Simulation summary

Calculations on ordered Mg0.4Cd0.6Se0.1S0.3Te0.6 [#5] with HSE yield a mixing energy relative to Mg2Cd3Se2Te3 and Mg2Cd3S2Te3 in the I-4m2 structure of 0.523 meV per atom.